Calculated properties

Co3CrP4 [No. 6] was studied in r²SCAN, where its calculated electronic band gap equals 0.00 eV. Cl4OOsTl [No. 12] was studied in HSE06, where its calculated electronic band gap equals 1.03 eV. Within r²SCAN+U, Li5CoCl8 [Cmmm] is found to have a calculated electronic band gap of 2.57 eV. Within HSE06, CdCrPuO6 [P-31c] is found to have a calculated electronic band gap of 1.63 eV. AgMnS2 [No. 8] was studied in HSE06, where its calculated electronic band gap equals 0.00 eV. Within r²SCAN+rVV10, Bi2RhSr [No. 71] is found to have a calculated electronic band gap of 0.00 eV. Rb2S6SnY2 [No. 12] was studied in HSE06, where its calculated electronic band gap equals 2.40 eV. Within HSE06, BrH2IRb4 [No. 10] is found to have a calculated electronic band gap of 4.30 eV.